Within r²SCAN with HSE06 band edges, Y substituting for C in 4H-SiC (substitutional site 2a, coordination number 4 with Si ligands, mean bond length at the site 1.89 Å) (remark: this method missed its lab check on levels) is found to have a zero phonon line (hole capture at charge -1) of 2.61 eV, a relaxation energy (hole capture at charge -1) of 0.26 eV, a mean phonon energy (hole capture at charge -1) of 73 meV, a lower bound on the Huang Rhys factor (hole capture at charge -1) of 3.6, a classical barrier to nonradiative capture (hole capture at charge -1) of 5.24 eV and an emission width at 300 K (hole capture at charge -1) of 0.35 eV.